{"compound": "single iron atom on the (100) face of copper", "method": "transition-state theory on PBEsol with r2SCAN+rVV10's prefactor", "remark": "the same calculation in r2SCAN+rVV10 missed its lab check on barriers; the prefactor is assumed, and may be tenfold off", "exchange rate per path with a surface atom at 25 °C [s⁻¹]": 0.31, "exchange rate per path with a surface atom at 100 °C [s⁻¹]": 140, "exchange rate per path with a surface atom at 250 °C [s⁻¹]": 140000, "exchange rate per path with a surface atom at 400 °C [s⁻¹]": 6.6e+06}
{"compound": "single manganese atom on the (110) face of aluminum", "method": "transition-state theory on RPBE with r2SCAN+rVV10's prefactor", "remark": "the same calculation in r2SCAN+rVV10 missed its lab check on barriers; the adatom is metastable, as it's lower once it enters or rearranges the surface; the prefactor is assumed, and may be tenfold off", "exchange rate per path with a surface atom at 25 °C [s⁻¹]": 1.6e+06, "exchange rate per path with a surface atom at 100 °C [s⁻¹]": 3.1e+07, "exchange rate per path with a surface atom at 250 °C [s⁻¹]": 9.1e+08, "exchange rate per path with a surface atom at 400 °C [s⁻¹]": 5.9e+09}